Computed values

crystal	system	method	remark	¹⁷O quadrupole coupling C_Q (eQV_zz/h) [MHz]
amorphous In-Ga-Zn oxide (In:Ga:Zn = 3:2:1)	O atom (bonded to 1 In, 1 Ga and 2 Zn; 3.64 Å from the defect) at interstitial H (charge -1; as a hydroxyl; nearest metals Zn at 2.2 Å, Zn at 2.4 Å, Zn at 2.5 Å, In at 3.0 Å and In at 3.1 Å)	HSE06 on r²SCAN geometries	such values missed their lab check; a learned potential made the glass; the structure isn't a minimum in HSE06; it may ionize in a larger cell; metals trap two of the electrons, and in HSE06 such forms are almost never as stable as charge +1	-2.60